Computed values

We ran r2SCAN meta-GGA on H at the Σ17 (530)[001] STGB in bcc Mo (1 solute atom per 0.87 nm²) (remark: only its sign was checked against measurements) and found that its Δ(2γ_int) per solute atom in the Rice-Wang model, solute at its most stable site on either fracture surface (negative = embrittling) is -0.62 eV and its change in work of separation per unit area (solute at its most stable site on either fracture surface) is -0.11 J m-2.

When Ru substituting for Al at the Σ3 (111)[1-10] symmetric tilt grain boundary in NiAl with the CsCl structure (1 solute atom per 0.57 nm²) is calculated with r2SCAN meta-GGA (remark: not checked against measurements), the Rice-Wang change in work of separation per solute atom, solute left in its as-cleaved position (negative if embrittling) is 0.84 eV, the change in ideal work of separation per area, solute remaining where cleavage leaves it is 0.24 J m-2 and the as-cleaved fracture-surface segregation energy relative to substitutional solute in bulk NiAl (negative = attractive) is 0.22 eV.

We ran r2SCAN meta-GGA on Cl substituting for Mo at the coincidence interface of tetragonal MoSi2(110) with Si-terminated 3C-SiC(111) (one solute atom per 0.71 nm², matched at 4:9 surface cells, rotated by 0.1°, SiC strained by -2% and -2.3%) (remark: this method missed its lab check; an idealized interface, with no sites tried inside the SiC; includes a transfer of charge that parted faces wouldn't have) and found that its Rice-Wang ΔW_sep per solute, solute retained on the cleaved SiC surface (< 0 embrittling) is -3.97 eV and its change in interfacial work of separation ΔW_sep per area, solute on the SiC side after fracture is -0.90 J m-2.

We ran RPBE on W_Al at the Σ5 (310)[001] STGB of CsCl-type IrAl (1 solute atom per 0.85 nm²) (remark: not checked against measurements) and found that its Rice-Wang change in work of separation per solute atom, solute left in its as-cleaved position (negative if embrittling) is 1.04 eV.

We ran r2SCAN meta-GGA on Co at the symmetric [1-210] tilt grain boundary with (10-12) boundary plane in hcp Ru (1 solute atom per 0.69 nm²) (remark: only its sign was checked against measurements) and found that its Rice-Wang change in work of separation per solute atom, solute left in its as-cleaved position (negative if embrittling) is 0.12 eV and its change in ideal work of separation per area, solute remaining where cleavage leaves it is 0.03 J m-2.

We ran r2SCAN meta-GGA on W substituting for Ti at the (131) twin boundary in C54 TiSi2 (one solute atom per 0.73 nm², with a the shortest axis and c the longest) (remark: not checked against measurements) and found that its Rice-Wang change in work of separation per solute atom, solute left in its as-cleaved position (negative if embrittling) is 0.63 eV, its change in ideal work of separation per area, solute remaining where cleavage leaves it is 0.14 J m-2 and its as-cleaved fracture-surface segregation energy relative to substitutional solute in bulk TiSi2 (negative = attractive) is 0.72 eV.

When interstitial O solute at the symmetric tilt grain boundary of θ-CuAl2 with boundary plane (112) and tilt axis [1-10] (1 solute atom per 0.83 nm²) is calculated with RPBE (remark: not checked against measurements; the fracture surfaces are metastable), the Δ(2γ_int) per solute atom in the Rice-Wang model, solute at its most stable site on either fracture surface (negative = embrittling) is -0.27 eV.

We ran r2SCAN meta-GGA on interstitial C at the coincidence interface of Al3Sc(111) with Ti-terminated TiN(111) (one solute atom per 0.87 nm², matched at 1:4 surface cells, rotated by 0°, TiN strained by -3.4% and -3.4%) (remark: this method missed its lab check; an idealized interface, with no sites tried inside the TiN; the conductor would break within itself first) and found that its Rice-Wang ΔW_sep per solute, solute retained on the cleaved Al3Sc surface (< 0 embrittling) is 0.02 eV and its change in interfacial work of separation ΔW_sep per area, solute on the Al3Sc side after fracture is 0.00 J m-2.

When C at the Cu/rock-salt TaN coincidence interface (Cu(111) ∥ TaN(111), Ta-terminated) (one impurity atom per 0.72 nm², near-coincidence match of 13:9 surface cells, in-plane rotation 13.9°, misfit accommodated by straining TaN -2.3% and -2.3%) is calculated with GGA-PBEsol (remark: the same calculation in r2SCAN missed its lab check; an idealized interface, with no sites tried inside the TaN; the partner has distorted; the conductor would break within itself first), the Rice-Wang change in work of separation per solute atom, solute on the Cu fracture surface (negative if embrittling) is 1.68 eV.

We ran GGA-PBEsol on H solute at the Σ13 (320)/[001] symmetrical tilt grain boundary of fcc Cu (1 solute atom per 0.69 nm²) (remark: only its sign in r2SCAN was checked against measurements) and found that its Rice-Wang change in work of separation per solute atom, solute left in its as-cleaved position (negative if embrittling) is -0.24 eV.

When Cl at the coincidence interface of Cu(111) with Al-terminated wurtzite AlN(0001) (one solute atom per 0.72 nm², matched at 13:9 surface cells, rotated by 13.9°, AlN strained by -2.2% and -2.2%) is calculated with RPBE (remark: the same calculation in r2SCAN missed its lab check; an idealized interface, with no sites tried inside the AlN; the conductor would break within itself first), the Rice-Wang change in work of separation per solute atom, solute on the Cu fracture surface (negative if embrittling) is -1.67 eV.

When Al at the coincidence interface of Mo(110) with β-Si3N4(0001) (one solute atom per 1.05 nm², matched at 15:2 surface cells, rotated by 19.5°, Si3N4 strained by 3.6% and 1.5%) is calculated with r2SCAN meta-GGA (remark: this method missed its lab check; an idealized interface, with no sites tried inside the Si3N4; the fracture surfaces are metastable; may not be fully relaxed), the Rice-Wang change in work of separation per solute atom, solute on the Mo fracture surface (negative if embrittling) is -0.52 eV and the Δ(2γ_int), solute on the Mo fracture surface is -0.08 J m-2.